otherwise hydrogen-terminated Si(110) surface, band of the wag of AsH2 bonded to Si (one mode per cell) at the reacting site after the step AsH3(g) → AsH2* + H* (at two bonded surface atoms (bare Si and bare Si)), cell area 1.3 nm²; PBEsol (remark: the product may have lower forms); harmonic vibrational frequency: 554 cm-1
β-Si₃N₄ [No. 176], C_Si–O_N, charge 0, Cs symmetry, local vibrational mode: the only one, mainly a stretch of N-C; HSE06 at r2SCAN's lattice (remark: may lie within the host's longitudinal optical band); harmonic frequency: 1193 cm-1
alpha-quartz SiO₂, V_O–Hᵢ, charge +1, C1 symmetry, local vibrational mode: the 2nd highest of 2 found about its light atoms, a bend or wag of H across its bond to Si, in a phonon gap; RPBE at r2SCAN's lattice (remark: its lab check passed, but had no case like this; further local modes may be missing; may lie within the host's longitudinal optical band); harmonic frequency: 872 cm-1
clean Si0.75Ge0.25(001)-2×1, band of the symmetric Si-H stretch of SiH2 bonded to Si (one mode per cell) at the reacting site after the step Si2H6(g) → Si2H5* + H* (at the two atoms of one dimer (bare Si and bare Si)), cell area 2.4 nm²; r2SCAN+rVV10 (remark: the product may have lower forms); harmonic vibrational frequency: 2186 cm-1; anharmonic vibrational frequency in the Morse approximation: 2103 cm-1; harmonic wavenumber after deuteration (H → D): 1565 cm-1